Simulation summary

Task: estimate the DFT (PBEsol) result for Co₂Sc₃Zn (P4/mmm) (remark: not the ground state; doubtful).
Answer: c33 147.3 GPa, c44 54.01 GPa, Poisson's ratio from the Hill-averaged bulk and shear moduli 0.317, vL (polycrystal) 5.507 km/s, aggregate shear-wave velocity VS 2.853 km/s and Debye temperature ΘD from the average sound velocity 379.9 K